Simulation summary

With DFT (PBEsol), we obtain for KCdFBrCl (P1) an energy measured from that of the Pm ordering with an unlike-pair fraction of 57% of -0.057 meV/atom.